DFT results

Al$_2$BiSb [Pna2$_1$, no. 33]
functional: r2SCAN+rVV10
formation energy: -0.10 eV/atom

BaAl$_2$ZrO$_6$ [I4/mmm, no. 139]
functional: DFT-r2SCAN
formation energy: -3.22 eV/atom